4H-silicon carbide (P6₃mc, No. 186), Ti_C, polytype 4H, h site, charge q = +2, relaxed off-site into a configuration resembling Ti_i–V_C, free-carrier scattering omitted, defect density 1e20/cm³
functional: HSE06 (partly with r²SCAN force constants) + T-matrix and Boltzmann transport
remark: the same calculation in r2SCAN missed its lab check on dopants that give free carriers; the defect's scattering is probably a little low; from a small supercell, whose images affect the defect strongly
average rate of phonon scattering by defects at 2 THz from bond-stiffness changes alone: 0.41 ns⁻¹
average rate of phonon scattering by defects at 3 THz from bond-stiffness changes alone: 2.6 ns⁻¹
average rate of phonon scattering by defects at 4 THz from bond-stiffness changes alone: 12 ns⁻¹
average rate of phonon scattering by defects at 6 THz from bond-stiffness changes alone: 150 ns⁻¹
average rate of phonon scattering by defects at 8 THz from bond-stiffness changes alone: 200 ns⁻¹
average rate of phonon scattering by defects at 12 THz from bond-stiffness changes alone: 200 ns⁻¹